Simulation summary

LiGaNb2Se4Cl3 (space group R3) was studied in optB86b-vdW, where its E_exf equals 12.4 meV Å⁻².
Within r²SCAN+D4, Sc4Se3SCl4 (space group #35) is found to have an E_exf of 11.9 meV Å⁻².
NbTl2Se2 (space group #160) was studied in r²SCAN+rVV10, where its E_exf equals 36.1 meV Å⁻² and its E_exf (no vdW term) equals 18.4 meV Å⁻².
brucite magnesium hydroxide was studied in r²SCAN+rVV10, where its E_exf equals 35.2 meV Å⁻² and its E_exf (no vdW term) equals 21.5 meV Å⁻².
Within r²SCAN+rVV10, CrGa2S4 (space group #12) is found to have an E_exf of 16.8 meV Å⁻².
TiNb12Se25 (space group Pm) was studied in r²SCAN+rVV10, where its E_exf equals 6.9 meV Å⁻².
GaSi4Te (space group #160) was studied in r²SCAN+D4, where its E_exf equals 14.6 meV Å⁻² and its E_exf (no vdW term) equals 2.9 meV Å⁻².
Within r²SCAN+D4, TaHf2Se6 (space group #162) is found to have an E_exf of 16.1 meV Å⁻² and an E_exf (no vdW term) of 5.4 meV Å⁻².
CuS4O13 (space group #2) was studied in r²SCAN+U+rVV10, where its E_exf equals 12.6 meV Å⁻².
La6Ge6V5S22 (space group #2) was studied in r²SCAN+rVV10, where its E_exf equals 33.7 meV Å⁻² and its E_exf (no vdW term) equals 15.0 meV Å⁻².
Within r²SCAN+rVV10, indium bismuthide (space group #63) is found to have an E_exf of 29.0 meV Å⁻² and an E_exf (no vdW term) of 11.0 meV Å⁻².
Within r²SCAN+rVV10, uranyl sulfate (space group #12) is found to have an E_exf of 11.9 meV Å⁻² and an E_exf (no vdW term) of -0.40 meV Å⁻².